r2SCAN gives tetragonal Si2W [I4/mmm, #139] a number of 5d electrons per tungsten atom in filled states of 5.5, an E_F-referenced center of mass of the occupied W 5d partial DOS of -3.43 eV, a number of 3p electrons per silicon atom in filled states of 2.7 and an E_F-referenced center of mass of the occupied Si 3p partial DOS of -5.19 eV.